{"compound": "rutile germanium dioxide", "system": "(Al_Ge + Al_Ge) complex, charge -1, spin 1/2, about Cs symmetry, nucleus: Ge with 6 O at 1.84 to 1.97 Å, 1.97 Å from the atom with the most spin", "method": "HSE06", "⁷³Ge quadrupolar coupling constant [MHz]": 22.6, "η_EFG": 0.07, "spin density integrated over the atom's Voronoi cell [electrons]": -0.008, "integrated s spin density inside the atomic PAW sphere [electrons]": -0.003, "atomic p spin population ρp (PAW sphere) [electrons]": -0.007, "d-projected spin magnetization within the atom's PAW sphere [electrons]": -0.002}